{"formula": "BiSbS3", "case": "sheet", "xc": "LDA", "remark": "doubtful", "VBM depth below vacuum [eV]": 6.02}
{"formula": "cadmium zinc chloride CdZnCl4", "case": "ultrathin sheet", "xc": "HSE06", "VBM depth below vacuum [eV]": 8.73}
{"formula": "germanium telluride", "case": "ultrathin sheet", "xc": "vdW-DF-C09", "VBM depth below vacuum [eV]": 4.25}
{"formula": "indium gallium telluride InGaTe2", "case": "ultrathin sheet", "xc": "PBE+SOC", "remark": "doubtful", "VBM depth below vacuum [eV]": 4.89}
{"formula": "Sn2SeS3", "case": "ultrathin sheet, ε_biax = +1.5% in plane", "xc": "r2SCAN", "VBM depth below vacuum [eV]": 6.95}
{"formula": "AsTeCl", "case": "ultrathin sheet", "xc": "PBEsol", "VBM depth below vacuum [eV]": 5.73}
{"formula": "Sn2SSe", "case": "ultrathin sheet", "xc": "AM05", "VBM depth below vacuum [eV]": 4.46}
{"formula": "In2Ga2Se3Te", "case": "ultrathin sheet, ε_biax = +3% in plane", "xc": "r2SCAN", "remark": "doubtful", "VBM depth below vacuum [eV]": 5.78}
{"formula": "BiSbSe2Te", "case": "ultrathin sheet", "xc": "LDA", "VBM depth below vacuum [eV]": 5.76}
{"formula": "Bi2AsSb3Se4Te5", "case": "ultrathin sheet", "xc": "LDA", "remark": "doubtful", "VBM depth below vacuum [eV]": 5.15}
{"formula": "GeSb2SeTe3", "case": "ultrathin sheet, ε_biax = +1% in plane", "xc": "PBE", "remark": "doubtful", "VBM depth below vacuum [eV]": 4.54}
{"formula": "indium gallium selenide In3GaSe4", "case": "ultrathin sheet", "xc": "revPBE+D3", "remark": "doubtful", "VBM depth below vacuum [eV]": 5.61}
{"formula": "Mo2SSe3", "case": "ultrathin sheet, ε_biax = -1.6% in plane", "xc": "HSE06@PBE", "remark": "doubtful", "VBM depth below vacuum [eV]": 5.66}
{"formula": "As4P3Br3", "case": "ultrathin sheet", "xc": "HSE06@PBE", "remark": "doubtful", "VBM depth below vacuum [eV]": 5.78}
{"formula": "titanium tin fluoride TiSnF8", "case": "ultrathin sheet, ε_biax = +1% in plane", "xc": "HSEsol", "VBM depth below vacuum [eV]": 12.49}
{"formula": "zirconium platinum sulfide ZrPtS4", "case": "ultrathin sheet, uniaxial strain of +2% in the sheet plane, transverse to the shortest primitive vector", "xc": "HSE06@PBE", "VBM depth below vacuum [eV]": 6.51}